crystal  symmetry  functional  permittivity at 633 nm (ε1)  permittivity at 633 nm (ε2)
LaNiRhGaAs  P4/nmm  r²SCAN  -1.0  16
CsCl-type LuZn  -  r²SCAN  0.90  19
Sc4Pd3  R-3m  r²SCAN  -5.0  12
CuTa4Se8  P6_3/mmc  r²SCAN  11  3.5
Cu2AuAl  Pmmn  r²SCAN  -15  8.1
Ti2BiN  P63/mmc  r²SCAN  -4.5  18
Ni4PdPt4  I4/mmm  r²SCAN  -18  24
Y3Ag4SnS8  R-3m  r²SCAN  8.7  3.7